DFT results

| Compound | Symmetry | Functional | Remark | Excess enthalpy over a mechanical mixture of Fm-3m Na2LiRhH6 and Fm-3m Ag2LiRhH6 [meV/atom] |
|---|---|---|---|---|
| AgH6LiNaRh | F-43m, cubic | vdW-DF3-opt1 | doubtful: the cell and its end members may not have kept one structure | -7.942 |